First-principles data

* low-density amorphous InGaZnO4 (4.75 g/cm³), Ga atom (bonded to 5 O; 3.88 Å from the defect) at interstitial H (charge -1; as H on metal; nearest metals Ga at 1.5 Å, In at 3.0 Å, Ga at 3.2 Å, Ga at 3.4 Å and Ga at 3.5 Å): r²SCAN (remark: not checked against measurements; a learned potential made the glass; usually not the lowest form at this charge; without the cell's charged background, about 0.2 eV higher per unit of positive charge; with the core hole its sign may differ) initial-state ΔBE(Ga 1s) vs. the Ga mean in the defect-free film -0.11 eV, initial-state Ga 1s core-level binding energy shift relative to the same atom in the defect-free structure -0.01 eV